| Crystal | Symmetry | Case | Theory | Mean NN distance [Å] | Slab thickness between the outermost nuclei [Å] | Shortest nearest-neighbor distance [Å] |
|---|---|---|---|---|---|---|
| CsCuF3(101) slab | P4/mbm | 11.7 Å thin film | r2SCAN | 2.099 | 11.47 | 1.791 |
| Pd5Ni(110) slab | P4/mmm | 7.7 Å thin film | r2SCAN | 2.631 | 5.824 | 2.490 |
| Pd6CuAl2(100) slab | Fmmm | 8.0 Å thin film | r2SCAN | 2.514 | 6.138 | 2.478 |
| BaZnInGa2(010) slab | Imm2 | 11.3 Å thin film | r2SCAN | 2.834 | 9.486 | 2.608 |